Calculated properties

[LDA] CrB-type scandium monosilicide(100) surface [No. 63], 9.9 Å slab (remark: doubtful: it includes the strain energy of another functional's geometry): specific surface energy = 2.14 J/m^2